DFT results

InY3O in Pm-3m, No. 221
functional: DFT-LDA
D(E) averaged from about 0.2 eV below to about 0.2 eV above E_F: 0.514 states/eV per atom

Pd5YSb in P4/mmm, No. 123
functional: HSE
bulk elastic modulus: 133 GPa

Zn3HgSTe3 in P3m1, No. 156, biaxially strained by +0.8% in the (10-10) plane
functional: r²SCAN
V/N: 28 A^3/atom

Sn3N4 in R-3m, No. 166
functional: WC
min. optical phonon freq. at Γ (imag. as negative): -83.17 cm⁻¹

RhMgKCl6 in P312, No. 149
functional: r²SCAN
min. optical phonon freq. at Γ (imag. as negative): 75.09 cm⁻¹
direction-averaged optical dielectric constant: 3.011
orientationally averaged refractive index in the long-wavelength limit: 1.735
extraordinary minus ordinary refractive index: -0.178

Cu4FeS4 in I-42m, No. 121
functional: HSE
V/N: 17 A^3/atom

CuAgY2 in P4/mmm, No. 123
functional: HSE
elastic constant C13: 46.40 GPa
elastic constant C33: 109.0 GPa
elastic constant C44: 35.28 GPa
Hill-averaged Poisson ratio: 0.288
longitudinal wave velocity of the polycrystalline aggregate: 4.189 km/s
transverse elastic wave velocity in the polycrystal: 2.284 km/s

Li5AlO4 in P2/m
functional: SevenNet-l3i5 (machine-learned potential)
E_form: -2.1 eV/atom

AuAgICl in Cm, No. 8
functional: GGA-PBEsol
electron effective mass: 0.40 m0

Al4Pd2YBa in Amm2, No. 38
functional: GGA-PBEsol
electron-phonon resistivity at 300 K: 55 μΩ cm

NbSnK2O6 in Fm-3m, No. 225
functional: HSE12s
D(E) averaged from about 0.2 eV below to about 0.2 eV above E_F: 0.456 states/eV per atom

HgMgTe2 in Amm2, No. 38
functional: r²SCAN
directional harmonic mean hole mass ⟨1/m_h*⟩⁻¹: 0.294 m0
maximum zone-centre phonon frequency ω_max of the modelled cell: 261.8 cm⁻¹

AlZn4La6Si in I4/mmm, No. 139
functional: rev-vdW-DF2
D(E) averaged from about 0.4 eV below to about 0.4 eV above E_F: 0.882 states/eV per atom

InScN2 in Pmmn, No. 59, under uniaxial strain of -3% in the [001] direction
functional: r²SCAN
unit-cell parameter a: 3.270 angstrom
length of lattice vector b: 4.650 angstrom
cell parameter along the c axis: 6.255 angstrom
density: 6.558 g/cm3
⟨d_NN⟩: 2.239 angstrom
shortest bond length from Sc to its first coordination sphere: 2.207 angstrom

HgCdMgSe3 in P-4m2, No. 115
functional: GGA-PBEsol
computed band gap E_g: 0.5 eV

gamma-AlTi
functional: r²SCAN
V/N: 16 A^3/atom

Al6Cu2RhPt3 in I4mm, No. 107, biaxially strained by +1% in the (001) plane
functional: PET-OMat-S (machine-learned potential)
min. optical phonon freq. at Γ (imag. as negative): 31.60 cm⁻¹

LiFeF4 in I-4
functional: PBEsol+SOC
magnetic moment per atom: 0.8 μB/atom

VNb3C2N2 in Pmm2, No. 25
functional: HSE
computed band gap E_g: 0.0 eV

I2Br in C2
functional: DFT-LDA
remark: doubtful: it relaxed to a cell whose proportions differ from the given one's by over 8%; without LO-TO splitting
highest Γ-point phonon frequency: 174 cm⁻¹

CuLu2O4 in Cmce, No. 64
functional: r²SCAN
E_form: -2.8 eV/atom

Ba4Ge3O10 in I4/mmm, No. 139, under uniaxial strain of -0.75% in the [110] direction
functional: r²SCAN
remark: without LO-TO splitting
highest Γ-point phonon frequency: 592 cm⁻¹

211 MAX phase AlV2C, under uniaxial strain of -1% in the [11-20] direction
functional: r²SCAN
V/N: 12 A^3/atom

GaNiP in F-43m, No. 216
functional: MACE-MPA-0 (machine-learned potential)
remark: without LO-TO splitting
highest Γ-point phonon frequency: 203 cm⁻¹